formula; case; theory; remark; size of the quadrupole coupling C_Q of ¹⁷O (mean over the 4 sites where it's bonded to 1 Ga and 1 Zn) [MHz]
amorphous Ga-Zn oxide (Ga:Zn = 5:1); hydroxyl's O at interstitial H (charge +1); r²SCAN; "such values missed their lab check; a learned potential made the glass; some sites include a lasting rearrangement of the glass"; 6.42